Computed values

[EAM (force field)] AgNi3Al4 (P-4m2): bulk modulus = 108 GPa
[DFT (LDA)] xenon (Fm-3m): bulk modulus = 6 GPa [measured: Xe (solid, Fm-3m): bulk modulus = 3.6 GPa (low-temperature solid)]
[PET-OMat-S (machine-learned potential)] ordered In0.5Ga0.5Bi (Pmm2) (remark: doubtful: it relaxed to a cell whose proportions differ from the given one's by over 8%): bulk modulus = 44 GPa
[PET-OMat-S (machine-learned potential)] Sc4SiPS2 (Cmme): bulk modulus = 93 GPa
[DFT (r2SCAN)] Ga2In2As3Sb (P3m1): bulk modulus = 58 GPa
[DFT (r2SCAN)] Zn2MoTi3 (Cmmm): bulk modulus = 135 GPa
[hybrid DFT (HSE06)] BiLiSr (P-6m2): bulk modulus = 30 GPa
[hybrid DFT (HSE06)] LiAg9 (Pmmm): bulk modulus = 76 GPa
[SevenNet-0 (machine-learned potential)] Li4EuP3 (P4/mmm): bulk modulus = 45 GPa
[DFT (PBEsol)] ZnAgCsSe2 (Cmme): bulk modulus = 21 GPa
[rev-vdW-DF2] KHCl2 (P2_1/m): bulk modulus = 10 GPa
[PET-OMat-S (machine-learned potential)] antiperovskite TlY3C: bulk modulus = 76 GPa
[MACE-MPA-0+D3(BJ) (machine-learned potential)] Mg2SO4 (P2/c): bulk modulus = 44 GPa
[MACE-MPA-0 (machine-learned potential)] InRuS4 (P2_1/c): bulk modulus = 99 GPa
[PET-MAD-S 1.6 (machine-learned potential)] Zn2OS (I-42d): bulk modulus = 109 GPa
[hybrid DFT (HSE06)] GaRuV (P6_3/mmc), on the lattice of VNiGa: bulk modulus = 310 GPa
[PET-OMat-S (machine-learned potential)] Zn2BiSbO6 (R-3): bulk modulus = 131 GPa
[DFT (LDA)] YBaSe2Cl (P4/mmm): bulk modulus = 54 GPa
[PET-MAD-S 1.6 (machine-learned potential)] SrW2Se6 (C2/m): bulk modulus = 49 GPa
[SevenNet-0 (machine-learned potential)] Pt12CuNi2 (I4/m): bulk modulus = 215 GPa
[DFT (r2SCAN)] CrTa4VB6 (P2/m): bulk modulus = 257 GPa
[SevenNet-0 (machine-learned potential)] MnAcTeO6 (P-31m) (remark: not the ground state): bulk modulus = 88 GPa
[DFT (PBEsol)] In3MgEu4 (R-3m), on the lattice of Ca4MgIn3: bulk modulus = 44 GPa
[DFT (r2SCAN)] A15 trivanadium silicide: bulk modulus = 206 GPa [measured: bulk modulus = 177 GPa]